Calculated properties

At the HSE level, the v_Si defect in Ca₂TiSnSi₂O₁₀ (space group P1̄, triclinic) (remark: further charges may be stable) shows a trap level Et − Ev (3+/2+) of 1.25 eV, a trap depth Ec − Et (3+/2+) of 3.80 eV, a trap level Et − Ev (2+/0) of 2.00 eV, a trap depth Ec − Et (2+/0) of 3.05 eV, a trap level Et − Ev (0/−) of 2.16 eV and a trap depth Ec − Et (0/−) of 2.89 eV.
According to HSE, Bi on Ca's site in Ca2BiO2(AsO4) (space group Cmc21) has a trap level Et − Ev (+/−) of 3.26 eV and a trap depth Ec − Et (+/−) of 1.27 eV.